{"compound": "Bi4Ca4O8IBr3", "space_group": "Cm, No. 8", "method": "hybrid DFT (HSE06)", "mean nearest-neighbour (NN) distance of bromine for a coordination number of 22 [Å]": 3.788}